Calculated properties

According to r²SCAN+rVV10, Mg$_{2}$Tl$_{3}$Br$_{7}$ [No. 65] has a hole effective mass along a of 1.1 mₑ, a b-axis hole effective mass of 1.3 mₑ and a c-axis hole effective mass of 49 mₑ.